crystal & system & functional & remark & result \\
\hline
gallium zinc oxide (amorphous, 5 Ga per 1 Zn) & Ga atom (bonded to 4 O at 1.80 to 1.90 Å), melt-quench model no. 7, without defects & HSE06 on r2SCAN geometries & such values missed their lab check; a learned potential made the glass & nuclear quadrupole coupling constant C_Q of ⁷¹Ga 16.2 MHz \\
gallium zinc oxide (amorphous, 2 Ga per 1 Zn) & Ga atom (bonded to 4 O; 2.56 Å from the defect) at interstitial H (charge +1; as a hydroxyl; nearest metals Ga at 2.4 Å, Ga at 2.6 Å, Zn at 2.6 Å, Ga at 2.6 Å and Zn at 3.2 Å) & r2SCAN meta-GGA & such values missed their lab check; a learned potential made the glass & nuclear quadrupole coupling constant C_Q of ⁷¹Ga -15.0 MHz; electric-field-gradient (EFG) asymmetry η 0.58 \\
amorphous Ga2O3 & Ga atom (bonded to 5 O; 3.31 Å from the defect) at an O vacancy holding one H (charge +1; as H on metal; the missing O was bonded to 3 Ga; nearest metals Ga at 1.9 Å, Ga at 2.2 Å, Ga at 2.6 Å, Ga at 2.7 Å and Ga at 2.9 Å) & r2SCAN meta-GGA & such values missed their lab check; a learned potential made the glass & nuclear quadrupole coupling constant C_Q of ⁷¹Ga 10.4 MHz; electric-field-gradient (EFG) asymmetry η 0.70 \\
amorphous In-Ga oxide (In:Ga = 1:5) & Ga atom (bonded to 5 O; 3.00 Å from the defect) at interstitial H (charge -1; as H on metal; nearest metals Ga at 1.6 Å, Ga at 2.1 Å, In at 2.9 Å, Ga at 3.0 Å and Ga at 3.0 Å) & HSE06 on r2SCAN geometries & such values missed their lab check; a learned potential made the glass; usually not the lowest form at this charge & nuclear quadrupole coupling constant C_Q of ⁷¹Ga -12.3 MHz \\
gallium zinc oxide (amorphous, 1 Ga per 1 Zn) & Ga atom (bonded to 4 O at 1.85 to 1.93 Å), melt-quench model no. 4, without defects & HSE06 on r2SCAN geometries & such values missed their lab check; a learned potential made the glass; the sign means little, as η is near 1 & nuclear quadrupole coupling constant C_Q of ⁷¹Ga 18.4 MHz \\